First-principles data

- NHN_ads on molybdenum (321): rev-vdW-DF2 shortest N-Mo distance (adsorbate N, surface Mo) 2.09 angstrom, N-N bond length of the adsorbed species 1.47 angstrom, N–H bond length in the adsorbate 1.03 angstrom
- hydrogenated amorphous silicon carbide (SiC:H) with 42% H (modelled as Si40C44H60), one Xe atom, at one cell's lowest site, centred 2.2 Å from the nearest atom of the undisturbed glass, closest contact Xe to H 2.53 Å: r2SCAN+rVV10 (remark: not checked against measurements; the glass is a bond-switching model) insertion energy (from the gas phase, negative when bound) 0.66 eV, ZPE correction to the solution energy 0.02 eV
- amorphous phase of InGaZnO4, reaction Zn-O + HF → Zn-F + H-O of one molecule with one Zn-O bond, for cleavage of one typical 2.08 Å bond between the Zn under attack (bound to 5 O) and the departing O (bound to 3 Zn and 1 In, at 86°, 110° and 116° to that bond): r2SCAN+rVV10 (remark: a learned potential made the glass; other bonds change too; the molecule falls apart with no barrier) zero-point contribution to the energy of reaction (referenced to the isolated molecule and pristine glass) 0.10 eV
- amorphous TiO2 with 4.1 OH per 100 Å² of surface, reaction pyridine → C5H5N(H)* (in which the surface's O-H bond parts, with what it took from the surface in brackets), A = 1.46 nm² per cell: rev-vdW-DF2//r2SCAN+rVV10 (remark: not checked against measurements; one patch of a glass that a learned potential made) reaction energy to the adsorbed products, relative to the separated reactants -1.40 eV
- Br3 Cs1 Hg1 [No. 221], structure optimized with r2SCAN: hybrid DFT (HSE06) (remark: without dispersion, so weakly bound layers or chains may lie too far apart; its Fermi surface is small, so slight doping could change this greatly) Sharvin conductance per unit area through the (001) plane 0.0219 ×10¹⁵ S/m², Sharvin conductance per unit area through the (110) plane 0.0244 ×10¹⁵ S/m², Sharvin conductance per unit area through the (111) plane 0.0247 ×10¹⁵ S/m²
- SiO2 (amorphous, surface OH: 4.1 nm⁻²), band of the antisymmetric Si-O stretch of OH bonded to Si (mixed with the bend of OH bonded to Si; motion of the slab's own bonds; one mode per cell) at the reacting site before the step O-H* + SiMe3Cl → O-SiMe3* + HCl, in-plane cell area of 1.5 nm²: rev-vdW-DF2 (remark: such values missed their lab check in r2SCAN+rVV10; one small patch, and a learned potential made the glass) harm. freq. 1006 cm^-1
- non-crystalline In–Ga–Zn oxide with [In]:[Ga]:[Zn] = 2:1:3, O atom (bonded to 1 Ga and 3 Zn; 3.26 Å from the defect) at interstitial H (charge -1; as H on metal; nearest metals Zn at 1.6 Å, Zn at 1.7 Å, In at 2.9 Å, In at 3.1 Å and Zn at 3.3 Å): DFT (r2SCAN) (remark: not checked against measurements; a learned potential made the glass; usually not the lowest form at this charge; without the cell's charged background, about 0.2 eV higher per unit of positive charge; with the core hole its sign may differ) initial-state chemical shift of the O 1s binding energy from its mean in the defect-free film -0.24 eV, initial-state O 1s core-level binding energy shift relative to the same atom in the defect-free structure 0.03 eV
- C11b WSi2 grain boundary (asymmetric, 64°, planes (7 -5 10)/(3 -1 22)): RPBE (remark: not checked against measurements; a lower structure may exist) grain-boundary energy γ_GB 2.15 J/m2
- gaseous ZrCp(NMe2)3, name: (cyclopentadienyl)tris(dimethylamido)zirconium: r2SCAN-D4//ωB97X-D3(BJ) (remark: not checked against measurements; the ion is at best metastable) adiabatic electron affinity EA_ad -0.12 eV, vertical detachment energy (VDE) of the anion 0.40 eV
- reaction CH2* + O* → CH* + OH* on the Rh(211) surface: harmonic transition-state theory on rev-vdW-DF2 (remark: this method missed its lab check on barriers) log₁₀(k_1/s⁻¹), forward step, per site with θ = 1 for each adsorbed reactant, T = 200 °C 4.0, log₁₀(k_1/s⁻¹), forward step, per site with θ = 1 for each adsorbed reactant, T = 300 °C 5.4, log₁₀(k_1/s⁻¹), forward step, per site with θ = 1 for each adsorbed reactant, T = 400 °C 6.5, log10 k_b (s⁻¹ per site, unit coverages) at 300 °C -0.1
- non-crystalline In–Ga–Zn oxide with [In]:[Ga]:[Zn] = 1:1:2, metal with a share of the trapped electrons at interstitial H (charge -1; with two electrons trapped on metals): LAK on r2SCAN geometries (remark: such values missed their lab check, which had only other elements; a learned potential made the glass; some sites may ionize in a larger cell; some sites aren't minima in HSE06; most sites include a lasting rearrangement of the glass; most sites are probably less stable than at charge +1) mean abs(C_Q) of ¹¹⁵In bonded to 5 O (3 sites) 187 MHz
- additional H atom in a-Ru50Ta50, single-cell value, strongest binding site, Ta neighbor distances 1.95/1.98/1.99/2.03 Å, w/o ZPE: PBEsol on rescaled r2SCAN geometries (remark: the same calculation in r2SCAN missed its lab check on diffusion barriers; a learned potential made the glass) solution energy E_s per dissolved atom at the energetically preferred site, from H2 gas -0.36 eV
- the reactant complex of the gas-phase ligand exchange Cu(P(CH3)3)(acac) + AlH3 → CuH(P(CH3)3) + AlH2(acac), singlet; acac: acetylacetonate: ωB97X-D3(BJ) scissile Cu–O bond distance 1.99 angstrom, copper-oxygen bond order from Mayer analysis for the bond that the reaction breaks 0.62, scissile Al–H bond distance 1.62 angstrom, aluminum-hydrogen bond order from Mayer analysis for the bond that the reaction breaks 0.88, d(Cu–H) for the bond formed by the reaction 2.80 angstrom, Mayer bond order (MBO) of the Cu–H bond created during the reaction 0.02
- AlMe2Cl adsorbed on Si0.5Ge0.5(100)-(2×1), with one H on each dimer atom, adsorbed as the whole molecule, 0.82 per square nanometre: r2SCAN+rVV10 in VASP (remark: not checked against measurements; one random arrangement of the alloy; counts from the monomer, though the vapour can be largely dimers) adsorption energy E_ads (negative = exothermic) -0.67 eV
- the gas-phase dissociative ionization e⁻ + AlCl(NCO) → AlCl + NCO⁺ + 2 e⁻: CCSD(T)//ωB97X-D3(BJ) (remark: not checked against measurements) thermochemical onset at 0 K 14.81 eV
- clean (10-10) surface of GaN, surface N atom (bonded to 3 Ga, and to Si of the adsorbate; 0.2 Å above the adsorbate-free surface's top heavy atom) beside reacted SiMe3(NMe2) (split into C4H12NSi (on Ga and N) and CH3 (on Ga)), adsorbed at an areal density of 1.01/nm²: PBEsol ΔSCF on r2SCAN+rVV10 geometries (remark: its lab check passed, but had no case like this; other products may be lower) E_B(N 1s) (adsorbate-free surface E_vac = 0, calibrated to one experimental line) 402.59 eV, E_B(N 1s) − E_B(substrate N 1s) 0.51 eV
- a free-standing (011) film of 8 cation layers cut from monoclinic (P21/c) HfO2, with 3 × (O added as a peroxide) on each face per 37 Å² cell: r2SCAN+rVV10 (remark: not checked against measurements; the k-mesh can miss a band edge) electron affinity E_ea of the termination with the higher vacuum energy, using the bulk conduction band edge 4.42 eV, bulk-referenced electron affinity (lower-vacuum-level side) 3.18 eV
- cubic yttrium oxide [No. 206], Ta interstitial (Ta_i): DD-RSH-CAM nearest-neighbour Ta–O distance, charge state +5 1.97 angstrom, nearest-neighbour Ta–O distance, charge state +3 2.11 angstrom, nearest-neighbour Ta–O distance, charge state +2 2.20 angstrom, nearest-neighbour Ta–O distance, charge state +1 2.24 angstrom, nearest-neighbour Ta–O distance, charge state 0 2.28 angstrom, nearest-neighbour Ta–O distance, charge state -1 2.32 angstrom
- IrAl [Pm-3m], P trapped at a vacancy of Al, P next to 8 Ir and 6 Al: DFT (r2SCAN) (remark: not checked against measurements; the real crystal is probably full of vacancies, unlike this ideal one; the small cell strains the interstitial, raising its energy) binding energy of interstitial phosphorus to the vacancy excluding ZPE (positive for attraction) 4.43 eV, vacancy trapping energy of interstitial phosphorus with zero-point correction (positive when trapping is favorable) 4.49 eV
- gaseous SbH2(NMe2)⁻, doublet, anion of: (dimethylamido)dihydridoantimony: ωB97X-D3(BJ) (remark: the ion is at best metastable) minimum center–ligand bond length r(Sb–H) 1.718 angstrom, longest Sb–H distance from the central atom to a ligand 1.817 angstrom, Sb–N interatomic distance 2.289 angstrom, H–Sb–H angle 85 deg, minimum H-Sb-N angle 81 deg, max. bond angle H-Sb-N 139 deg
- nickel disilicide [No. 225], O interstitial (O_i): PBEsol + defect scattering theory (remark: not checked against measurements; the real crystal may never be dilute in its defects) residual resistivity per atomic percent in the dilute limit 22.8 μΩ cm per at.%
- bare W(110), reaction [C2H5S]* + HfCp(NMe2)3 → NMe2* + [C2H5S]Hf(C5H5)(NMe2)2 (HfCp(NMe2)3 = (cyclopentadienyl)tris(dimethylamido)hafnium) at a full inhibitor layer of ethanethiol (bound by EtSH → C2H5S* + ½ H2; 6.1 per nm²), less one molecule per cell,, 1.48 nm² cell: rev-vdW-DF2//r2SCAN+rVV10 (remark: not checked against measurements; from a constrained structure, not a true saddle) energy of the transition state with respect to the separated reactants 1.98 eV, E_a from the adsorbed state 2.32 eV
- ordered Ge0.25Si0.75 [No. 115], Fe interstitial (Fe_i), alloy with an ordered atomic arrangement: hybrid DFT (HSE06) nearest-neighbour Fe–Si distance, charge state +1 2.45 angstrom
- the reaction Ni(CH2CHCH2)* + H* → Ni* + CH3CHCH2* on Ni/Si-terminated NiSi(111): harmonic transition-state theory on optB88-vdW//rev-vdW-DF2 (remark: the same calculation in rev-vdW-DF2 missed its lab check on barriers; the saddle is only one stage's, and another may be higher; DFT didn't follow the whole path) log₁₀(k_1/s⁻¹), forward step, per site with θ = 1 for each adsorbed reactant, T = 200 °C 0.0, log₁₀(k_1/s⁻¹), forward step, per site with θ = 1 for each adsorbed reactant, T = 300 °C 2.4, log₁₀(k_1/s⁻¹), forward step, per site with θ = 1 for each adsorbed reactant, T = 400 °C 4.1, log10 k_b (s⁻¹ per site, unit coverages) at 300 °C 3.7
- O vacancy in a stack of orthorhombic Hf0.5Zr0.5O2 between TiN(111) electrodes, at interface 1, 1.1 Å away from the last atomic plane of the electrode, bonded to 3×Ti and 1×Zr, 6.3×10¹³ cm⁻²: DFT (PBEsol) (remark: one site in one model; not checked against measurements) formation energy with E_F at the electrode Fermi level, relative to O2 molecules 5.48 eV, ΔE_scav for O from this site to an interstitial position in the bulk-like part of the electrode (< 0 favourable) 6.58 eV, energy cost of moving oxygen from this site into an existing nitrogen vacancy in the electrode (negative when favourable) 0.94 eV, reaction energy for moving this site's oxygen atom to the nearer interface (negative = exothermic) -0.02 eV
- gas-phase dissociative electron attachment e⁻ + SiMe(SiH3) → SiMe + SiH3⁻: PBE0-D3(BJ)//ωB97X-D3(BJ) (remark: not checked against measurements) thermochemical onset at 0 K 1.21 eV
- an isolated pair of neutral Al and Rb atoms, lowest electronic state found, spin-unrestricted: scalar-relativistic PBE0 (remark: unlike r2SCAN's) N↑ − N↓ at 0.25 Å separation 0.00, N↑ − N↓ at 0.7 Å separation 2, N↑ − N↓ at 0.8 Å separation 2
- ruthenium [No. 194], under [10-10] uniaxial tensile stress: RPBE true stress σ at a tensile strain of 1% 4.43 GPa, true stress σ at a tensile strain of 2.5% 10.6 GPa, true stress σ at a tensile strain of 5% 19.4 GPa, true stress σ at a tensile strain of 7.5% 26.3 GPa, true stress σ at a tensile strain of 10% 31.4 GPa, true stress σ at a tensile strain of 12.5% 34.7 GPa
- interstitial In in amorphous Al3O3N, +1 charge state, average over supercells: r2SCAN+rVV10 on r2SCAN geometries (remark: not checked against measurements; a learned potential made the glass) diffusion barrier for 10 Å of travel starting at the global-minimum site 3.78 eV
- rutile modification of GeO2, stress-free, space group P42/mnm, the ideal rutile cell's axes a ≤ b: PBEsol on r2SCAN+rVV10 geometries (remark: not checked against measurements) average Born effective charge of Ge along the a axis 4.11 e, average Born effective charge of Ge along the b axis 4.11 e, Born effective charge along c averaged over all Ge ions 4.42 e, average Born effective charge of O along the a axis -2.06 e, average Born effective charge of O along the b axis -2.06 e, Born effective charge along c averaged over all O ions -2.21 e
- elementary step *CH2C(O)CHC(CH2)O → *CH2CCHC(CH2)O + *O over Sc/Si-terminated ScSi(010) (lattice parameters ordered c < a < b): harmonic transition-state theory on optB88-vdW//rev-vdW-DF2 (remark: the same calculation in rev-vdW-DF2 missed its lab check on barriers) log10 of the forward rate constant in s⁻¹ at 200 °C -3.3, log10 of the forward rate constant in s⁻¹ at 300 °C -0.5, log10 of the forward rate constant in s⁻¹ at 400 °C 1.5
- [Co(C2H4NO2)(OH)(H2O)3]⁰(aq), octahedral, quartet, ligand bound by 1 amine N and 1 carboxyl O; ligand, in any protonation state: glycinate: ωB97M-V/SMD//B3LYP-D4 with no outer waters Wiberg bond index (WBI) for Co–O(carboxyl) 0.17, Wiberg index of the cobalt–amine nitrogen bond 0.20, Wiberg bond index (WBI) between Co and the hydroxo ligand 0.33, Co–O(H2O) WBI 0.12